{"formula": "ligand exchange between Ti(CH3)Cl3 and SiH3N(CH3)2 to give Ti(N(CH3)2)(CH3)Cl2 and SiH3Cl in the gas phase", "xc": "PW6B95-D3(BJ)//ωB97X-D3(BJ)", "remark": "not checked against measurements", "reaction enthalpy at 298 K [kJ/mol]": 7.2}
{"formula": "ligand redistribution In(CH3)Cl2(g) + Al(CH3)3(g) → In(CH3)2Cl(g) + Al(CH3)2Cl(g)", "xc": "r2SCAN-D4//ωB97X-D3(BJ)", "remark": "not checked against measurements", "reaction enthalpy at 298 K [kJ/mol]": -43.6}
{"formula": "ligand redistribution InF3(g) + SiH2I2(g) → InF2I(g) + SiH2FI(g)", "xc": "PBE0-D3(BJ)//ωB97X-D3(BJ)", "remark": "not checked against measurements", "reaction enthalpy at 298 K [kJ/mol]": -144.7}
{"formula": "the gas-phase abstraction WOF4 + SiH3 → WOF3 + SiH3F", "xc": "ωB97M-V//ωB97X-D3(BJ)", "remark": "this method missed its lab check on transition metals' reaction enthalpies; strong spin-orbit coupling is left out", "reaction enthalpy at 298 K [kJ/mol]": -100.7, "Gibbs energy of reaction at 100 °C and 1 bar [kJ/mol]": -112.1, "Gibbs energy of reaction at 200 °C and 1 bar [kJ/mol]": -114.6, "Gibbs energy of reaction at 300 °C and 1 bar [kJ/mol]": -116.9, "Gibbs energy of reaction at 400 °C and 1 bar [kJ/mol]": -119.1}
{"formula": "gas-phase reaction GeCl3F + HF → GeCl2F2 + HCl", "xc": "r2SCAN-D4//ωB97X-D3(BJ)", "reaction enthalpy at 298 K [kJ/mol]": 0.4}
{"formula": "the gas-phase ligand exchange Ir(EtCp)(cod) + AlCl3 → Ir(cod)Cl + Al(EtCp)Cl2", "case": "cod: 1,5-cyclooctadiene", "xc": "PBE0-D3(BJ)//ωB97X-D3(BJ)", "remark": "not checked against measurements", "reaction enthalpy at 298 K [kJ/mol]": 145.8}
{"formula": "bimolecular oxidative-addition reaction between CuI(g) and N2H4(g) producing Cu(NH2)2I(g)", "xc": "PBE0-D3(BJ)//ωB97X-D3(BJ)", "remark": "the same calculation in ωB97M-V missed its lab check on transition metals' reaction enthalpies; spin-contaminated; the path may end in a higher isomer of the product", "reaction enthalpy at 298 K [kJ/mol]": -37.0}
{"formula": "ligand redistribution GaH2F(g) + SiH4(g) → GaH3(g) + SiH3F(g)", "xc": "PBE0-D3(BJ)//ωB97X-D3(BJ)", "remark": "not checked against measurements", "reaction enthalpy at 298 K [kJ/mol]": -19.1}
{"formula": "silyl-transfer reaction BBr3 + SiHCl3 → BBr2SiCl3 + HBr in the gas phase", "xc": "r2SCAN-D4//ωB97X-D3(BJ)", "remark": "not checked against measurements", "reaction enthalpy at 298 K [kJ/mol]": 73.1}
{"formula": "gas-phase protolysis SiH3N(CH3)2 + (CH3)2NNH2 → SiH2(N(CH3)2)(NHN(CH3)2) + H2", "xc": "CCSD(T)//ωB97X-D3(BJ)", "reaction enthalpy at 298 K [kJ/mol]": -63.2}
{"formula": "the gas-phase ligand exchange RuHCl3 + AlH3 → RuH2Cl2 + AlH2Cl", "xc": "PW6B95-D3(BJ)//ωB97X-D3(BJ)", "remark": "not checked against measurements; a ground state's spin is unsure", "reaction enthalpy at 298 K [kJ/mol]": -152.9}
{"formula": "gas-phase protonolysis CuI + CH3CH(CH3)OH → Cu(CH3CH(CH3)O) + HI", "xc": "r2SCAN-D4//ωB97X-D3(BJ)", "remark": "the same calculation in ωB97M-V missed its lab check on transition metals' reaction enthalpies", "reaction enthalpy at 298 K [kJ/mol]": 145.0}
{"formula": "gas-phase protolysis Cu(dmap)2 + HCOOH → Cu(HCOO)(dmap) + Hdmap", "case": "Hdmap: 1-dimethylamino-2-propanol, dmap: 1-dimethylamino-2-propoxide", "xc": "ωB97M-V//ωB97X-D3(BJ)", "remark": "this method missed its lab check on transition metals' reaction enthalpies", "reaction enthalpy at 298 K [kJ/mol]": 11.2, "Gibbs energy of reaction at 100 °C and 1 bar [kJ/mol]": -4.4, "Gibbs energy of reaction at 200 °C and 1 bar [kJ/mol]": -8.5, "Gibbs energy of reaction at 300 °C and 1 bar [kJ/mol]": -12.6, "Gibbs energy of reaction at 400 °C and 1 bar [kJ/mol]": -16.7}
{"formula": "gas-phase reaction AlCl3 + CH3SH → Al(CH3S)Cl2 + HCl", "xc": "PW6B95-D3(BJ)//ωB97X-D3(BJ)", "reaction enthalpy at 298 K [kJ/mol]": 44.5}
{"formula": "gas-phase reaction GeClF3 + HF → GeF4 + HCl", "xc": "PW6B95-D3(BJ)//ωB97X-D3(BJ)", "reaction enthalpy at 298 K [kJ/mol]": 8.8}
{"formula": "silyl-transfer reaction NbBr5 + Si2Cl6 → Nb(SiCl3)Br4 + SiBrCl3 in the gas phase", "xc": "ωB97M-V//ωB97X-D3(BJ)", "remark": "not checked against measurements; an atom bridges the metal and another atom in the product", "reaction enthalpy at 298 K [kJ/mol]": -1.6, "Gibbs energy of reaction at 100 °C and 1 bar [kJ/mol]": -3.9, "Gibbs energy of reaction at 200 °C and 1 bar [kJ/mol]": -4.8, "Gibbs energy of reaction at 300 °C and 1 bar [kJ/mol]": -5.8, "Gibbs energy of reaction at 400 °C and 1 bar [kJ/mol]": -6.9}
{"formula": "the gas-phase abstraction V(N(CH3)2)4 + CH3 → V(CH3NCH2)(N(CH3)2)3 + CH4", "xc": "ωB97M-V//ωB97X-D3(BJ)", "remark": "this method missed its lab check on transition metals' reaction enthalpies; a ground state's spin is unsure", "reaction enthalpy at 298 K [kJ/mol]": -116.7, "Gibbs energy of reaction at 100 °C and 1 bar [kJ/mol]": -123.8, "Gibbs energy of reaction at 200 °C and 1 bar [kJ/mol]": -124.9, "Gibbs energy of reaction at 300 °C and 1 bar [kJ/mol]": -125.9, "Gibbs energy of reaction at 400 °C and 1 bar [kJ/mol]": -126.7}
{"formula": "gas-phase reaction GeH(OH)3 + H2O → Ge(OH)4 + H2", "xc": "ωB97M-V//ωB97X-D3(BJ)", "reaction enthalpy at 298 K [kJ/mol]": -36.5, "Gibbs energy of reaction at 100 °C and 1 bar [kJ/mol]": -19.8, "Gibbs energy of reaction at 200 °C and 1 bar [kJ/mol]": -16.0, "Gibbs energy of reaction at 300 °C and 1 bar [kJ/mol]": -12.4, "Gibbs energy of reaction at 400 °C and 1 bar [kJ/mol]": -9.2}
{"formula": "gas-phase protolysis Ta((CH3)3CN)(N(CH3)2)3 + CH3CH(CH3)OH → Ta(CH3CH(CH3)O)((CH3)3CN)(N(CH3)2)2 + HN(CH3)2", "xc": "r2SCAN-D4//ωB97X-D3(BJ)", "remark": "the same calculation in ωB97M-V missed its lab check on transition metals' reaction enthalpies", "reaction enthalpy at 298 K [kJ/mol]": -65.4}
{"formula": "gas-phase reaction GeCl4 + CH3CH2OH → GeCl3OCH2CH3 + HCl", "xc": "CCSD(T)//ωB97X-D3(BJ)", "reaction enthalpy at 298 K [kJ/mol]": 7.4}
{"formula": "ligand redistribution ScBr3(g) + Ga(CH3)3(g) → Sc(CH3)Br2(g) + Ga(CH3)2Br(g)", "xc": "ωB97M-V//ωB97X-D3(BJ)", "remark": "not checked against measurements", "reaction enthalpy at 298 K [kJ/mol]": 53.0, "Gibbs energy of reaction at 100 °C and 1 bar [kJ/mol]": 43.6, "Gibbs energy of reaction at 200 °C and 1 bar [kJ/mol]": 40.7, "Gibbs energy of reaction at 300 °C and 1 bar [kJ/mol]": 37.8, "Gibbs energy of reaction at 400 °C and 1 bar [kJ/mol]": 34.8}
{"formula": "the gas-phase ligand exchange IrH2F4 + SiH4 → IrH3F3 + SiH3F", "xc": "PW6B95-D3(BJ)//ωB97X-D3(BJ)", "remark": "not checked against measurements; a species has a lower, rearranged form; strong spin-orbit coupling is left out; a species is a high-lying quartet, not what would really form", "reaction enthalpy at 298 K [kJ/mol]": -51.2}
{"formula": "ligand redistribution InF3(g) + SnCl4(g) → InClF2(g) + SnCl3F(g)", "xc": "PW6B95-D3(BJ)//ωB97X-D3(BJ)", "remark": "not checked against measurements", "reaction enthalpy at 298 K [kJ/mol]": -30.2}
{"formula": "gas-phase protolysis Pt(CH3)3Cp + CH3SH → Pt(CH3S)(CH3)2Cp + CH4", "xc": "r2SCAN-D4//ωB97X-D3(BJ)", "remark": "the same calculation in ωB97M-V missed its lab check on transition metals' reaction enthalpies", "reaction enthalpy at 298 K [kJ/mol]": -73.8}
{"formula": "gas-phase reaction Nb(CH3O)5 + N2H4 → Nb(NH2NH)(CH3O)4 + CH3OH", "xc": "ωB97M-V//ωB97X-D3(BJ)", "remark": "this method missed its lab check on transition metals' reaction enthalpies", "reaction enthalpy at 298 K [kJ/mol]": 26.8, "Gibbs energy of reaction at 100 °C and 1 bar [kJ/mol]": 30.4, "Gibbs energy of reaction at 200 °C and 1 bar [kJ/mol]": 30.7, "Gibbs energy of reaction at 300 °C and 1 bar [kJ/mol]": 30.8, "Gibbs energy of reaction at 400 °C and 1 bar [kJ/mol]": 30.7}
{"formula": "the gas-phase protolysis Sn(CH3)(NH2)3 + NH3 → Sn(NH2)4 + CH4", "xc": "r2SCAN-D4//ωB97X-D3(BJ)", "reaction enthalpy at 298 K [kJ/mol]": -26.5}
{"formula": "Nb(CH3O)4(HCHO) + H2O abstraction channel of the gas-phase Nb(CH3O)5 + OH reaction", "xc": "ωB97M-V//ωB97X-D3(BJ)", "remark": "this method missed its lab check on transition metals' reaction enthalpies", "reaction enthalpy at 298 K [kJ/mol]": -103.0, "Gibbs energy of reaction at 100 °C and 1 bar [kJ/mol]": -108.5, "Gibbs energy of reaction at 200 °C and 1 bar [kJ/mol]": -110.1, "Gibbs energy of reaction at 300 °C and 1 bar [kJ/mol]": -111.8, "Gibbs energy of reaction at 400 °C and 1 bar [kJ/mol]": -113.6}
{"formula": "the gas-phase oxidative addition Pt(PF3)3 + CH3CH2I → Pt(C2H5)I(PF3)3", "xc": "r2SCAN-D4//ωB97X-D3(BJ)", "remark": "the same calculation in ωB97M-V missed its lab check on transition metals' reaction enthalpies; the path may end in a higher isomer of the product", "reaction enthalpy at 298 K [kJ/mol]": -56.1}
{"formula": "ligand redistribution SiH2I2(g) + Al(CH3)2Cl(g) → SiHClI2(g) + AlH(CH3)2(g)", "xc": "ωB97M-V//ωB97X-D3(BJ)", "remark": "not checked against measurements", "reaction enthalpy at 298 K [kJ/mol]": 83.8, "Gibbs energy of reaction at 100 °C and 1 bar [kJ/mol]": 82.2, "Gibbs energy of reaction at 200 °C and 1 bar [kJ/mol]": 81.8, "Gibbs energy of reaction at 300 °C and 1 bar [kJ/mol]": 81.4, "Gibbs energy of reaction at 400 °C and 1 bar [kJ/mol]": 80.9}
{"formula": "ligand redistribution CoCl2(g) + AlH(CH3)2(g) → CoHCl(g) + Al(CH3)2Cl(g)", "xc": "r2SCAN-D4//ωB97X-D3(BJ)", "remark": "not checked against measurements", "reaction enthalpy at 298 K [kJ/mol]": -8.7}
{"formula": "ligand exchange between Ti(CH3)Cl3 and SiH3N(CH3)2 to give Ti(N(CH3)2)Cl3 and SiH3CH3 in the gas phase", "xc": "PBE0-D3(BJ)//ωB97X-D3(BJ)", "remark": "not checked against measurements", "reaction enthalpy at 298 K [kJ/mol]": -81.3}
{"formula": "the gas-phase ligand exchange V(N(CH3)2)4 + AlH3 → VH(N(CH3)2)3 + AlH2(N(CH3)2)", "xc": "PW6B95-D3(BJ)//ωB97X-D3(BJ)", "remark": "not checked against measurements", "reaction enthalpy at 298 K [kJ/mol]": -0.4}